DFT results

short-circuited metal-ferroelectric-metal capacitor of P4mm BaTiO3(001) with SrO-terminated SrRuO3(001) as the metal, 17 cation planes thick, ending in TiO2, cubic perovskite SrRuO3 strained to fit the film, abrupt single-domain model, with Hf in place of all the outermost cations at its top interface, polarized away from the top interface, at the interface that the polarization points toward / r2SCAN+rVV10 (remark: not checked against measurements) / areal density of contacts from the film's Ti to the electrode's O 6.4 per nm² / shortest length of contacts from the film's Ti to the electrode's O 1.83 Å / mean length of contacts from the film's Ti to the electrode's O 1.83 Å / areal density of contacts from the film's O to the electrode's Sr 25.4 per nm² / shortest length of contacts from the film's O to the electrode's Sr 2.81 Å / mean length of contacts from the film's O to the electrode's Sr 2.81 Å
short-circuited metal-ferroelectric-metal capacitor of P4mm BaTiO3(001) with SrO-terminated SrIrO3(001) as the metal, 17 cation planes thick, ending in TiO2, cubic perovskite SrIrO3 strained to fit the film, abrupt single-domain model, at the interface that the polarization points toward / r2SCAN+rVV10 (remark: not checked against measurements) / areal density of contacts from the film's Ti to the electrode's O 6.4 per nm² / shortest length of contacts from the film's Ti to the electrode's O 1.83 Å / mean length of contacts from the film's Ti to the electrode's O 1.83 Å / areal density of contacts from the film's O to the electrode's Sr 25.4 per nm² / shortest length of contacts from the film's O to the electrode's Sr 2.81 Å / mean length of contacts from the film's O to the electrode's Sr 2.81 Å
a shorted capacitor of tetragonal (P4mm) PbZr0.5Ti0.5O3 (001) between SrO-ended SrMoO3(001) electrodes, 17 cation planes thick, ending in (Zr,Ti)O2, ordered alloy, cubic perovskite SrMoO3 strained to fit the film, abrupt single-domain model, at the interface that the polarization points toward / r2SCAN+rVV10 (remark: not checked against measurements) / areal density of contacts from the film's Ti to the electrode's O 3.1 per nm² / shortest length of contacts from the film's Ti to the electrode's O 1.84 Å / mean length of contacts from the film's Ti to the electrode's O 1.84 Å / areal density of contacts from the film's Zr to the electrode's O 3.1 per nm² / shortest length of contacts from the film's Zr to the electrode's O 1.99 Å / mean length of contacts from the film's Zr to the electrode's O 1.99 Å
a shorted capacitor of tetragonal (P4mm) BaTiO3 (001) between SrO-ended SrVO3(001) electrodes, 17 cation planes thick, ending in TiO2, cubic perovskite SrVO3 strained to fit the film, abrupt single-domain model, at the interface that the polarization points away from / r2SCAN+rVV10 (remark: not checked against measurements) / areal density of contacts from the film's Ti to the electrode's O 6.4 per nm² / shortest length of contacts from the film's Ti to the electrode's O 2.03 Å / mean length of contacts from the film's Ti to the electrode's O 2.03 Å / areal density of contacts from the film's O to the electrode's Sr 25.4 per nm² / shortest length of contacts from the film's O to the electrode's Sr 2.69 Å / mean length of contacts from the film's O to the electrode's Sr 2.69 Å